We ran PBEsol on r2SCAN geometries on the recoil ejection of F from the surface of initially bare Si(100), with buckled dimers (p(2×2)), then modified (added HF: 5.1 per nm²) (kick along the outward normal to the F atom, which has 1 F-Si bond to the surface and is outermost, 1.18 nm² cell at 0 K) (remark: the same calculation in r2SCAN missed its lab check on differences between elements' cohesive energies) and found that its frozen-atom removal energy (to take neutral F far away with every atom frozen) is 6.54 eV.